DFT results

[RPBE//rev-vdW-DF2] N(CH3)3(ads) on NiAl(100) with Al termination (remark: the same calculation in rev-vdW-DF2 missed its lab check): adsorption energy ΔE_ads (exothermic negative) = -0.35 eV, formation energy (gas-phase references: CH4, NH3, H2) = 2.82 eV
[optB88-vdW//rev-vdW-DF2] Ir(hfac)(CO)2 adsorbed on Ir(211) precovered with 2.2 B per nm², 1.82 nm² cell, hfac: hexafluoroacetylacetonate (remark: the same calculation in rev-vdW-DF2 missed its lab check on clean surfaces): adsorption energy ΔE_ads (exothermic negative) = -3.41 eV
[optB88-vdW//rev-vdW-DF2] RuCl4 adsorbed on the Ru/Si-terminated (110) facet of RuSi with CsCl-type structure at an H precoverage of 12.3 per nm², A = 0.97 nm² (remark: the same calculation in rev-vdW-DF2 missed its lab check on clean surfaces; the surface itself rearranges; the layer rearranges into a higher form than its reference, and a lower one may exist): adsorption energy ΔE_ads (exothermic negative) = -2.22 eV, shift in adsorption energy vs. the clean surface (positive if weaker) = 2.04 eV
[rev-vdW-DF2//r2SCAN+rVV10] CHF3 on GaN(0001) with 75% of top Ga sites capped by NH2 and 25% by NH3, adsorbed as the whole molecule, 0.95 per square nanometre (remark: not checked against measurements; the slab has an unscreened polarization field): adsorbate binding energy Eb (more negative = stronger binding) = -0.20 eV